{"compound": "chalcopyrite cadmium silicon diarsenide", "system": "start: r²SCAN", "method": "G₀W₀@r2SCAN", "least direct gap by G0W0 from r2SCAN [eV]": 1.57, "excess of the least direct gap over the band gap by G0W0 from r2SCAN [eV]": 0.00, "experiment": "band gap = 1.55 eV (chalcopyrite, at Γ)"}
{"compound": "zircon-type scandium orthoarsenate", "method": "G₀W₀@r2SCAN", "least direct gap by G0W0 from r2SCAN [eV]": 6.85, "excess of the least direct gap over the band gap by G0W0 from r2SCAN [eV]": 0.00}